Calculated properties

When the (010) surface of orthorhombic CoNbB₂ (No. 62) (7.9 Å slab) is calculated with r2SCAN+rVV10, the computed bandgap is 0.0 eV.
When the (11-20) surface of trigonal ZrAl₂PbO₆ (No. 164) (5.2 Å slab) is calculated with hybrid DFT (HSE06), the computed bandgap is 2.9 eV.
When a (100)-oriented film of Co₃Si (ca. 8 Å thick, outermost cobalt exchanged for rhodium) is calculated with hybrid DFT (HSE06), the computed bandgap is 0.0 eV.
We ran hybrid DFT (HSE06) on the (110) surface of cubic AuPdCa₂ (No. 225) (12.5 Å slab) and found that its computed bandgap is 0.0 eV.